First-principles data

At the r2SCAN ΔSCF level, an O atom (neighbours Ga at 1.82 Å (which has 5 O), In at 2.19 Å (5 O), In at 2.23 Å (6 O), In at 2.58 Å (7 O); 2.36 Å from the defect) at an O vacancy with one H 2.4 Å away (charge -1; as H on metal; the missing O was bonded to 1 In and 2 Ga; the metals nearest to the vacant site are Ga at 1.3 Å, In at 1.9 Å, Ga at 2.2 Å, Ga at 3.6 Å and In at 3.6 Å) in amorphous indium gallium oxide with an atomic In:Ga ratio of 1:1 (remark: not checked against measurements; a learned potential made the glass; metals trap two of the electrons, and in HSE06 such forms are almost never as stable as charge +1; without the cell's charged background, about 0.2 eV higher per unit of positive charge) shows an O 1s binding energy relative to the average for oxygen in the defect-free film of -0.74 eV.

At the HSE06-D3(BJ)//r2SCAN+rVV10 level, the reaction Y(Me2amd)3* → Y vacancy + Y(Me2amd)3(g) (Me2amd = N,N'-dimethylacetamidinate) at a top Y atom (originally bonded to 8 F) on (010) facet of YF3 (in-plane supercell area: 1.66 nm2) (remark: not checked against measurements; a state may be metastable) shows an E_des of the etch product of 3.23 eV.

According to r2SCAN-D4/SMD//B3LYP-D4, the splitting of the silicon model compound Si(SiH3)(OH)2-SiH3 at the Si-Si bond by the HF2⁻ anion in water (2 additional explicit H₂O, etchant at 1 mol L⁻¹, associative reaction path) (remark: this method missed its lab check; the change with temperature is unreliable) has a lg(k/s⁻¹) per bond from Eyring theory at 80 °C and c(etchant) = 1 mol/L of 3.7.

At the LAK on r2SCAN geometries level, an In atom (bonded to 6 O; 2.65 Å from the defect) at interstitial H (charge +1; as a hydroxyl; nearest metals Zn at 2.3 Å, Zn at 2.5 Å, In at 2.7 Å, In at 2.7 Å and In at 2.7 Å) in amorphous indium zinc oxide with an atomic In:Zn ratio of 1:2 (remark: such values missed their lab check, which had only other elements; a learned potential made the glass) shows an indium-115 quadrupolar coupling C_Q of -206 MHz.

At the DD-r2SCAN level, the gallium–aluminum complex (Ga_Ge–Al_Ge) in Ge-I (net spin moment: 1 μB for charge -1, 0 μB for charge -2) (remark: the pair isn't bound at some charges; from an extrapolated curve; such values missed their lab check) shows a Franck–Condon energy EFC in final charge state -1, from the ground-state geometry of initial charge state -2 of 0.03 eV and a Huang–Rhys factor for lattice relaxation after the charge-state change -2 → -1, evaluated in charge state -1 of 2.7.

At the HSE level, the vacancy–zinc complex (V_Ga–Zn_Ga) in InGaZnO4 (#10) (ordered cation arrangement, net magnetization 2 μB (q = 0), 1 μB (q = -1)) (remark: such energies were too low in their lab check) shows a vertical absorption energy for exciting an electron from the defect at charge -1 to the conduction band of 2.74 eV and a vertical emission energy for radiative hole capture at charge state -1 of 0.28 eV.

According to r²SCAN, the nitrogen–lithium complex (N_Se–Li_Zn) in sphalerite ZnSe (global-minimum configuration found for each charge state) (remark: not checked against measurements) has a relaxation volume for q = -1, EF at the VBM of -23.6 Å3, a charge-state -1 relaxation volume, Fermi level pinned to the conduction band edge of -34.1 Å3, a biaxial strain coefficient of the formation energy ((001) plane, tensile strain positive) in charge state -1, Fermi energy at the valence-band maximum of 79 meV/%, a minimum ∂E_form/∂ε over orientations, uniaxial tension along [110] with lateral relaxation, charge state -1, Fermi level at Ev of 37 meV/% and a maximum strain derivative of the defect formation energy over orientations, uniaxial tension along [110], charge state -1, Fermi level at the VBM of 43 meV/%.

At the HSE level, a vacant oxygen site near the boundary between (11-20)-oriented ZnO and its amorphous Al2O3 overlayer (4.2 Å from interface 1 in a-Al2O3, coordinated by 3 Al) (remark: one site in one model; one charge is only metastable; a lower structure may be missing; this method missed its lab check) shows a (+2/+1) charge transition level above the VBM of ZnO of 5.18 eV, an Ec − E(+2/+1), ZnO of -2.66 eV, an Et − Ev (+2/+1), a-Al2O3 of 5.18 eV, a trap depth below the conduction band of amorphous Al2O3, +2/+1 transition of 0.25 eV, a (+2/0) charge transition level above the VBM of ZnO of 4.35 eV and an Ec − E(+2/0), ZnO of -1.83 eV.

At the r²SCAN level, Si on Y's site next to Si on Y's site in cubic Y2O3 (Ia-3) (charge +2, C1 symmetry, local vibrational mode: the 7th highest of 8, mainly a stretch of O-Si) (remark: its lab check passed, but had no case like this) shows a harmonic isotope shift for ²⁸Si → ³⁰Si at both Si atoms of the defect of -5.2 cm^-1 and a ¹⁶O → ¹⁸O isotope shift of the harmonic frequency for an O atom 1.69 Å from the defect Si atom of -20.6 cm^-1.

At the r2SCAN ΔSCF on r2SCAN+rVV10 geometries level, a surface Ta atom (bonded to H and 10 Ta, and to 2 Si of the adsorbate; 0.1 Å above the adsorbate-free surface's top heavy atom) beside reacted Si2H6 (split into H2Si2 (on Ta) and 4 × H (on Ta)) on uncovered (110) face of tantalum (adsorbed at an areal density of 0.81/nm²) (remark: its lab check passed, but had no case like this; other products may be lower) shows a binding energy of the Ta 4f7/2 photoemission line (zero at the Fermi level, calibrated using one measured line) of 21.95 eV, a Ta 4f7/2 chemical shift referenced to the substrate's own Ta 4f7/2 line of 0.38 eV, a ΔBE_initial(Ta 4f7/2) vs. substrate peak of 0.35 eV and a Ta 4f7/2 XPS shift due to final-state effects, measured from the substrate's own peak of 0.03 eV.

According to rev-vdW-DF2, the band of the Si-O stretch of OH bonded to Si (mixed with the motion of the slab's own bonds; the higher in wavenumber of 2 such; one mode per cell) at the reacting site before the step O-HfCl3* + O → O-HfOCl2* + Cl (earlier: HfCl4 binds at O-H and loses Cl as HCl) on α-cristobalite SiO2(101) with 4.9 single silanols per nm² (1.6 nm² cell) (remark: such values missed their lab check in r2SCAN+rVV10) has a harmonic wavenumber of 966 cm^-1.

According to r²SCAN, Au migration by the vacancy mechanism in Mo2C (Pbcn) (on Mo's site, paired with a vacancy of Mo, axes a < c < b) (remark: not checked against measurements) has a solute–vacancy binding energy (positive = attractive) of 0.57 eV.

At the DD-r2SCAN level, a nitrogen-for-oxygen substitution in rhombohedral perovskite LaAlO3 (net spin moment: 1 μB for charge 0, 0 μB for charge -1) (remark: from an extrapolated curve; such barriers missed their lab check, and real ones can be far lower) shows a classical thermal barrier for hole capture from the 1D configuration-coordinate model, starting charge state -1 of 0.58 eV.

At the rev-vdW-DF2 level, Co(CH3CH(CH3)NC(CH2)NCH(CH3)CH3) adsorbed on Co/Si-terminated CoSi2(110) shows a longest carbon-nitrogen bond length in the adsorbate of 1.51 Å.

At the RPBE//rev-vdW-DF2 level, the reaction Si3H8* → SiH3SiH2* + SiH3* on Ni/Si-terminated NiSi(111) precovered with 1.9 (EtCp) per nm² (periodic surface cell of 1.54 square nanometres) (remark: the barrier may be too high, as the path starts above the reactants' lowest state; the saddle has no imaginary mode on a rigid slab; an earlier saddle may be higher) shows an Ea,rev (from separately adsorbed products) of 2.34 eV and a transition-state level on the energy profile, with the gas-phase reactant as zero of 1.39 eV.

According to r2SCAN+rVV10, the band of the in-plane vibration of H bonded to three Ru (the lower in wavenumber of 2 such; one mode per cell) at the reacting site after the step Pt(MeCp)Me3 → C9H15Pt* + H* (Pt(MeCp)Me3 dissociates at a C-H bond of the ring's methyl) on Ru(0001) with a (2×2) O adlayer at quarter-monolayer coverage in hcp hollows (slab model with a cell area of 1.0 nm²) (remark: not checked against measurements; the product may have lower forms) has an out-of-plane IR intensity per cell of 0.4 km/mol.

According to TASK, interstitial C near the Si4O5N2/Si(001) interface (0.7 Å into the Si from interface 2, bonded to 1 H + 3 Si at charge +2, bonded to 3 Si at charge -2) (remark: one site in one model; one charge is only metastable; includes a wider rearrangement of the stack; its rebonding leaves an atom further out short of a bond; not converged with the cell's size; the same calculation in HSE06 missed its lab check) has a -1/-2 CTL with respect to the VBM of Si of 1.30 eV.

At the r2SCAN with HSE06 band edges level, a vanadium-for-indium substitution in InAlP2 (#115) (remark: this method missed its lab check on levels) shows a no-phonon line energy for hole trapping by the defect in charge state -1 of 1.79 eV, a structural relaxation energy after a defect of charge -1 captures a hole of 0.13 eV and a free-to-bound emission linewidth at room temperature (hole capture in charge state -1) of 0.20 eV.

At the rev-vdW-DF2//r2SCAN+rVV10 level, the reaction O-Zr(C5H5)(NMe2)2* + O3 → O-Zr(C5H5)(NMe2)(NMeCH2-OOOH)* (oxidant's insertion; following O-H* + ZrCp(NMe2)3 → O-Zr(C5H5)(NMe2)2* + HNMe2; the grafted Zr is bonded to two O of the surface) on monoclinic ZrO2(-111) ALD starting surface with 4.5 bridging hydroxyls (OH) per nm² (1.33 nm² simulation cell) (remark: not checked against measurements; other bonds change too) shows an overall reaction energy, from the separated reactants to the product of -2.41 eV.

According to harmonic transition-state theory on rev-vdW-DF2, H2O2(a) → OOH(a) + H(a) on the Rh(111) surface with a preadsorbed chlorine density of 6.0 atoms/nm² (periodic surface cell of 1.01 square nanometres) (remark: this method missed its lab check on clean surfaces' barriers; any barrier to entering the layer is left out) has a log10 of the reactive sticking probability at 300 °C, assuming no blocking by the layer of -2.7.

According to PBEsol (partly with r2SCAN force constants) + T-matrix and Boltzmann transport, interstitial Ta in 4H-SiC (P63mc) (4H polytype, charge +3, no free-carrier scattering, averaged over directions) (remark: the same calculation in r2SCAN missed its lab check on dopants that give free carriers; the defect's scattering is probably a little low; rough, as it's largely extrapolated to long waves; from a small supercell, whose images affect the defect strongly) has a 300 K lattice thermal conductivity at a defect density of 1E21 cm-3 of 27.4 W/m-K.

According to GGA-PBEsol, Ni3Al (#221) (AuCu₃-type structure, shear strain on (111) in [11-2], with all other stresses allowed to relax) has a Ni-Al bond length (most elongated bond of this type) under a shear strain of 0% of 2.490 Å, a Ni-Al bond length (most elongated bond of this type) under a shear strain of 1.4% of 2.504 Å, a Ni-Al bond length (most elongated bond of this type) under a shear strain of 3.5% of 2.526 Å, a Ni-Al bond length (most elongated bond of this type) under a shear strain of 7% of 2.563 Å and a Ni-Al bond length (most elongated bond of this type) under a shear strain of 10.5% of 2.601 Å.

According to rev-vdW-DF2, an ordered monolayer of the thiol C4H10S (R-SH → RS* + H*, R = butyl, H* on a surface anion) on pristine GaN(10-10) (3.04 × 10¹⁴ molecules/cm², 1 per cell) has a tail gauche bond count of 0 per cell, an average number of bonds formed with the substrate of 1 per molecule and a S(molecule)–Ga(surface) bond length of 2.24 Å.

According to DD-PBE0 on HSE06 geometries, Cl on O's site next to Zr on Al's site in α-Al2O3 (R-3c) (charge 0, spin 1, about C1 symmetry) (remark: the ground state is unsure) has a sum of Al atomic spin populations of 0.10 electrons, a sum of Cl atomic spin populations of 0.12 electrons, a sum of O atomic spin populations of 0.48 electrons and a sum of Zr atomic spin populations of 1.29 electrons.

According to ωB97X-D3(BJ), the gas-phase ligand exchange Ni(CH2CHCH2)Cp + In(CH3)3 → Ni(CH3)Cp + In(CH2CHCH2)(CH3)2 has a Ni-C distance (new bond, first product) of 1.95 Å, a MBO of the newly formed Ni–C bond in product 1 of 1.05, a Hirshfeld atomic charge of nickel in product 1 of 0.28 e, a new In–C bond length in the second product of 2.18 Å, a BO_Mayer(In–C) of the new bond in product 2 of 1.17 and a Hirshfeld charge at the In center of the second product of 0.56 e.

According to PBEsol ΔSCF on HSE06 geometries, an N atom (bonded to 3 Si at 1.77 to 1.81 Å; 1.5 Å from the defect's centre; 1.9 Å into the Si from the interface) at a Si vacancy (charge 0; 2.5 Å into the Si from the interface) in a stack of Si3N4 film on the Si(001) substrate (remark: atoms' shifts narrowly missed their lab check; one small model of the interface; atoms move off their sites) has a N 1s core-level shift relative to the same atom in the defect-free structure of -0.14 eV, an initial-state term of ΔEB(N 1s) relative to the same atom in the defect-free model of 0.40 eV and a ΔEB^final(N 1s), screening term only, vs. the same atom without the defect of -0.54 eV.

At the RPBE on r2SCAN geometries level, Sb on N's site in Ta4N5 (I4/m) (the lowest of the inequivalent sites) (remark: not checked against measurements) shows a Sb impurity formation energy, referenced to bulk Sb and N2 of 7.09 eV.

At the HSE06 on r2SCAN geometries level, Zn-doped InAlP2 (P-4m2, 1.4×10²¹ cm⁻³, 12.5% of In sites substituted) (neutral dopants arranged periodically in an ordered alloy, fixed undoped r2SCAN cell, without spin-orbit interaction) (remark: not checked against measurements) shows a Fermi energy measured down from the top of the valence band in the dopant-free host with as many holes and a uniform neutralizing background of 0.317 eV.

At the r2SCAN on HSE06 geometries level, the vacancy–lanthanum complex (V_O–La_Zr) in ZrSiO4 (#141) (charge 0, spin 1/2, about Cs symmetry, nucleus: Zr with 8 O at 2.10 to 2.28 Å, 3.64 Å from the atom with the most spin) (remark: this charge is never the stable one; the isotropic part lacks core polarization; in a test radical the isotropic part was over 25% off the all-electron value) shows a ⁹¹Zr dipolar hyperfine term T (A∥ = a_iso + 2T) of -2.36 MHz.

At the PBE0-D3(BJ)//ωB97X-D3(BJ) level, the gas-phase protolysis Ru(C2H5)Cp(CO)2 + CH3CH2OH → Ru(CH3CH2O)Cp(CO)2 + C2H6 (remark: the same calculation in ωB97M-V missed its lab check on transition metals' reaction enthalpies) shows a 298 K reaction enthalpy of 12.4 kJ/mol.

According to r²SCAN, a potassium interstitial defect in cubic La2O3 has a Q_Bader(K), q = +1 of 0.75 e.

At the CCSD(T)//ωB97X-D3(BJ) level, the gas-phase ion-pair formation e⁻ + Mo(NMe2)2 → Mo(NMe2)⁻ + NMe2⁺ (rearranged) + e⁻ (remark: not checked against measurements) shows a minimum energy thermochemically required for the reaction at 0 K of 8.39 eV.